Calculated properties

Q: What does r2SCAN+rVV10 give for Nd₂BiN [P4/nmm]?
A: The ρ is 8.21 g/cm³, the E_hull (compound itself excluded from the hull) is 10 meV atom⁻¹ and the D(EF) is 0.12 per eV per atom.

Task: estimate the r2SCAN meta-GGA result for Sc₃PdCu₈ [P3m1].
Answer: mean E_vac for a set of vacancies 1.17 eV

Q: What does r2SCAN meta-GGA give for the (10-10) surface of Hf6CO [P-31c]?
A: The surface formation energy is 1.92 J/m².

Q: What does r2SCAN meta-GGA give for Ti₃Re₂Ga [P4/mmm]?
A: The ρ is 10.65 g/cm³, the E_hull (compound itself excluded from the hull) is -6 meV atom⁻¹, the E_coh is 5.88 eV per atom and the D(EF) is 0.63 per eV per atom.